| crystal | symmetry | system | theory | mean ε_trans [%] |
|---|---|---|---|---|
| CuO | P42/mmc | -1% uniaxial strain along [110] | PBE | 0.449 |
| NbMoS3Se | P3m1 | uniaxially strained by -1% along [1-100] | PBE+D3(BJ) | 0.202 |
| HfCo6Ge6 | P6/mmm | +1% uniaxial strain along [11-20] | PBEsol | -0.215 |
| TiMoRu2 | P4/mmm | uniaxially strained by +1% along [001] | PBE | -0.354 |
| Cu2InGaO4 | P-3m1 | uniaxially strained by -1.2% along [1-100] | PBEsol | 0.329 |
| Si6C | R3m | -1.5% uniaxial strain along [11-20] | PBEsol | 0.364 |
| CoNiCu | P3m1 | uniaxially strained by -0.8% along [11-20] | PBE | 0.236 |
| CaH12O6Br2 | P321 | +0.5% uniaxial strain along [0001] | PBEsol | -0.078 |
| MgZn3O4 | P3m1 | uniaxially strained by -2% along [0001] | PBE | 0.630 |
| Li2HfMoO6 | R3 | -1% uniaxial strain along [0001] | PBEsol | 0.300 |
| Zn3SSe2 | I-4m2 | -1% uniaxial strain along [001] | PBEsol | 0.382 |
| SiGe | I-4m2 | uniaxially strained by +2% along [110] | PBEsol | -0.524 |